{"compound": "initially bare m-HfO2(-111) after adsorption of 10.7 HF/nm²", "system": "periodic surface cell, 1.31 nm² in area", "method": "r2SCAN+rVV10", "remark": "a rebuilt layer, which a real surface needn't reach; from a provisional projection", "initial mean ICOHP of intact Hf–O backbonds, surface Hf later bonded to 1 added F [eV]": -4.66, "⟨ICOHP⟩ of intact Hf–O backbonds, after modification, surface Hf with 1 added F [eV]": -4.41}